Simulation summary

| formula | case | functional | remark | result |
|---|---|---|---|---|
| a-In–Ga–Zn–O with cation ratio In:Ga:Zn = 1:4:1 | hydroxyl's H at interstitial H (charge +1) | r²SCAN | such values missed their lab check, which had only other elements; a learned potential made the glass; some sites include a lasting rearrangement of the glass | ²H C_Q magnitude (mean of the 6 sites on O bonded to 1 In and 1 Ga) 0.251 MHz; ²H C_Q magnitude (mean of the 3 sites on O bonded to 1 In and 2 Ga) 0.189 MHz; size of the quadrupole coupling C_Q of ²H (mean over the 4 sites where its O is bonded to 1 In, 1 Ga and 1 Zn) 0.244 MHz |
| amorphous In-Ga-Zn oxide (In:Ga:Zn = 5:1:3) | hydroxyl's H at an O vacancy holding two H (charge +2) | r²SCAN | such values missed their lab check, which had only other elements; a learned potential made the glass; some sites include a lasting rearrangement of the glass | ²H nuclear quadrupole coupling constant C_Q (mean absolute value, 6 sites) 0.218 MHz; minimum magnitude of the ²H quadrupolar coupling constant C_Q over 6 sites 0.144 MHz; ²H quadrupole coupling e²qQ/h (C_Q), largest magnitude among 6 sites 0.276 MHz; site-to-site variation in the absolute ²H quadrupole coupling constant C_Q (1σ, 6 sites) 0.045 MHz; mean magnitude of the nuclear quadrupole coupling constant C_Q of ²H over the 3 sites whose O is bonded to 3 In 0.205 MHz; ²H C_Q magnitude (mean of the 3 sites on O bonded to 1 In and 2 Zn) 0.230 MHz |
| amorphous InGaZnO4 (cooled at 3 K/ps) | hydroxyl's H at interstitial H (charge +1) | r²SCAN | such values missed their lab check, which had only other elements; a learned potential made the glass; some sites include a lasting rearrangement of the glass | ²H C_Q magnitude (mean of the 4 sites on O bonded to 1 In and 1 Ga) 0.218 MHz |
| amorphous indium gallium oxide with an atomic In:Ga ratio of 1:1 | H on metal at interstitial H (charge -1) | r²SCAN | such values missed their lab check, which had only other elements; a learned potential made the glass; some sites include a lasting rearrangement of the glass; most sites probably have a lower form | ²H NQCC magnitude abs(C_Q), averaged over the 7 sites where it is bonded to 2 In 0.059 MHz; ⟨abs(C_Q)⟩ of ²H over 14 sites bonded to 1 In and 1 Ga 0.080 MHz |
| amorphous In2O3 | H on metal at interstitial H (charge -1) | r²SCAN | such values missed their lab check, which had only other elements; a learned potential made the glass; some sites aren't minima in HSE06; some sites include a lasting rearrangement of the glass; most sites probably have a lower form | ²H nuclear quadrupole coupling constant C_Q (mean absolute value, 28 sites) 0.049 MHz; minimum magnitude of the ²H quadrupolar coupling constant C_Q over 28 sites 0.019 MHz; ²H quadrupole coupling e²qQ/h (C_Q), largest magnitude among 28 sites 0.084 MHz; site-to-site variation in the absolute ²H quadrupole coupling constant C_Q (1σ, 28 sites) 0.017 MHz; ²H NQCC magnitude abs(C_Q), averaged over the 3 sites where it is bonded to 1 In 0.045 MHz; ²H NQCC magnitude abs(C_Q), averaged over the 22 sites where it is bonded to 2 In 0.052 MHz |
| a-In–Ga–Zn–O with cation ratio In:Ga:Zn = 5:1:6 | H on metal at interstitial H (charge -1) | LAK on r2SCAN geometries | such values missed their lab check, which had only other elements; a learned potential made the glass; some sites include a lasting rearrangement of the glass; most sites probably have a lower form | ²H nuclear quadrupole coupling constant C_Q (mean absolute value, 28 sites) 0.053 MHz; minimum magnitude of the ²H quadrupolar coupling constant C_Q over 28 sites 0.015 MHz; ²H quadrupole coupling e²qQ/h (C_Q), largest magnitude among 28 sites 0.077 MHz; site-to-site variation in the absolute ²H quadrupole coupling constant C_Q (1σ, 28 sites) 0.015 MHz; ²H NQCC magnitude abs(C_Q), averaged over the 3 sites where it is bonded to 2 In 0.067 MHz; ⟨abs(C_Q)⟩ of ²H over 8 sites bonded to 1 In and 1 Zn 0.055 MHz |
| amorphous indium zinc oxide with an atomic In:Zn ratio of 2:1 | H on metal at an O vacancy holding two H (charge +2) | r²SCAN | such values missed their lab check, which had only other elements; a learned potential made the glass; some sites include a lasting rearrangement of the glass | ²H nuclear quadrupole coupling constant C_Q (mean absolute value, 8 sites) 0.054 MHz; minimum magnitude of the ²H quadrupolar coupling constant C_Q over 8 sites 0.028 MHz; ²H quadrupole coupling e²qQ/h (C_Q), largest magnitude among 8 sites 0.067 MHz; site-to-site variation in the absolute ²H quadrupole coupling constant C_Q (1σ, 8 sites) 0.013 MHz; ²H NQCC magnitude abs(C_Q), averaged over the 5 sites where it is bonded to 2 In 0.053 MHz; ⟨abs(C_Q)⟩ of ²H over 3 sites bonded to 1 In and 1 Zn 0.054 MHz |
| amorphous In-Ga-Zn oxide (In:Ga:Zn = 3:1:2) | hydroxyl's H at interstitial H (charge -1; with two electrons trapped on metals) | LAK on r2SCAN geometries | such values missed their lab check, which had only other elements; a learned potential made the glass; most sites may ionize in a larger cell; some sites aren't minima in HSE06; some sites include a lasting rearrangement of the glass; most sites are probably less stable than at charge +1 | ²H nuclear quadrupole coupling constant C_Q (mean absolute value, 28 sites) 0.249 MHz; minimum magnitude of the ²H quadrupolar coupling constant C_Q over 28 sites 0.111 MHz; ²H quadrupole coupling e²qQ/h (C_Q), largest magnitude among 28 sites 0.300 MHz; site-to-site variation in the absolute ²H quadrupole coupling constant C_Q (1σ, 28 sites) 0.044 MHz; ²H C_Q magnitude (mean of the 8 sites on O bonded to 2 In and 1 Zn) 0.266 MHz; ²H C_Q magnitude (mean of the 5 sites on O bonded to 1 In and 1 Ga) 0.269 MHz |
| amorphous indium gallium oxide with an atomic In:Ga ratio of 1:5 | H on metal at an O vacancy holding two H (charge 0) | HSE06 on r2SCAN geometries | such values missed their lab check, which had only other elements; a learned potential made the glass; some sites include a lasting rearrangement of the glass | ⟨abs(C_Q)⟩ of ²H over 4 sites bonded to 1 In and 1 Ga 0.065 MHz |
| amorphous indium zinc oxide with an atomic In:Zn ratio of 5:1 | H on metal at an O vacancy holding two H (charge +2) | HSE06 on r2SCAN geometries | such values missed their lab check, which had only other elements; a learned potential made the glass; some sites include a lasting rearrangement of the glass | ²H nuclear quadrupole coupling constant C_Q (mean absolute value, 7 sites) 0.054 MHz; minimum magnitude of the ²H quadrupolar coupling constant C_Q over 7 sites 0.042 MHz; ²H quadrupole coupling e²qQ/h (C_Q), largest magnitude among 7 sites 0.069 MHz; site-to-site variation in the absolute ²H quadrupole coupling constant C_Q (1σ, 7 sites) 0.009 MHz; ²H NQCC magnitude abs(C_Q), averaged over the 3 sites where it is bonded to 2 In 0.056 MHz; ⟨abs(C_Q)⟩ of ²H over 3 sites bonded to 1 In and 1 Zn 0.052 MHz |
| amorphous indium zinc oxide with an atomic In:Zn ratio of 1:5 | hydroxyl's H at interstitial H (charge -1; with two electrons trapped on metals) | HSE06 on r2SCAN geometries | such values missed their lab check, which had only other elements; a learned potential made the glass; most sites may ionize in a larger cell; some sites include a lasting rearrangement of the glass; most sites are probably less stable than at charge +1 | mean magnitude of the nuclear quadrupole coupling constant C_Q of ²H over the 11 sites whose O is bonded to 3 Zn 0.230 MHz |